Calculated properties

When N substituting for O at the 180° domain wall on (21-30) in wurtzite ZnO (IDB* wall with one kink per 2.5 unit cells, moving by kink propagation, q = -1, wall area per defect 89 Å²) is calculated with r²SCAN on r²SCAN+rVV10 geometries (remark: not checked against measurements; uncorrected for its images' field, which can attract the wall), the defect-to-DW binding energy (positive means attraction) is 0.033 eV and the absolute value of the defect energy difference between the two domains is 0.000 eV. When an O atom (of a hydroxyl; neighbours In at 2.13 Å (which has 5 O), In at 2.16 Å (5 O); H at 0.983 Å; 0.98 Å from the defect) at interstitial H (charge -1; as a hydroxyl; nearest metals In at 2.4 Å, In at 2.7 Å, In at 2.7 Å, In at 3.0 Å and Ga at 3.2 Å) in non-crystalline In–Ga–Zn oxide with [In]:[Ga]:[Zn] = 3:1:1 is calculated with HSE06 on r²SCAN geometries (remark: such values missed their lab check; a learned potential made the glass; the structure isn't a minimum in HSE06; it may ionize in a larger cell; metals trap two of the electrons, and in HSE06 such forms are almost never as stable as charge +1), the ¹⁷O quadrupolar coupling constant C_Q is -5.18 MHz and the electric-field-gradient (EFG) asymmetry η is 0.64. When gaseous SbCl3(thf) (name: trichloro(tetrahydrofuran)antimony) is calculated with G0W0@ωB97X-D3(BJ)//ωB97X-D3(BJ) (remark: not checked against measurements), the binding energy of the occupied level numbered 14 from the HOMO, degenerate sets counted once is 15.1 eV, the binding energy of the occupied level numbered 15 from the HOMO, degenerate sets counted once is 16.1 eV, the binding energy of the occupied level numbered 16 from the HOMO, degenerate sets counted once is 17.1 eV, the binding energy of the occupied level numbered 17 from the HOMO, degenerate sets counted once is 17.5 eV, the binding energy of the occupied level numbered 18 from the HOMO, degenerate sets counted once is 18.1 eV and the binding energy of the occupied level numbered 19 from the HOMO, degenerate sets counted once is 20.1 eV. When the TaN(10-11) surface reaction Ta(CH3O)4(NH)* → Ta(CH3O)4N* + H* (ε phase, N-terminated slab) is calculated with rev-vdW-DF2, the N-H bond length in the transition state (breaking bond) is 1.44 Å, the TS imaginary mode frequency with a frozen slab (absolute value) is 1382 1/cm, the q_Bader(ads) at the TS is -1.22 e and the change in forward activation energy on including zero-point energy is -0.17 eV.